compound, system, functional, remark, result
clean TiN(100), "reaction [C7H6O]* + Ru(tmm)(CO)3 → [C7H6O]Ru(tmm)(CO)2* + CO (Ru(tmm)(CO)3 = tricarbonyl(trimethylenemethane)ruthenium) at a full inhibitor layer of benzaldehyde (bound by benzaldehyde → benzaldehyde*; 2.2 per nm²), surface cell area 1.78 nm², p = 10 Pa", transition-state theory on r2SCAN+rVV10, not checked against measurements; a higher saddle may lie on the way; an unconfirmed saddle; its electronic state is in doubt; other bonds change too; with estimated vibrations, log10 of the reverse rate constant in s⁻¹ (250 °C) 7.8
bare W(110) slab, "reaction [C8H17S]* + MoCl5 → Cl* + [C8H17S]MoCl4 at a full inhibitor layer of 1-octanethiol (bound by OctSH → C8H17S* + ½ H2; 6.1 per nm²), surface cell area 1.48 nm², p = 10 Pa", transition-state theory on r2SCAN+rVV10, "not checked against measurements; a higher saddle may lie on the way; from a constrained structure, not a true saddle; other bonds change too; the top may be a constrained point on the way into the layer; with estimated vibrations", log10 of the reverse rate constant in s⁻¹ (400 °C) 4.0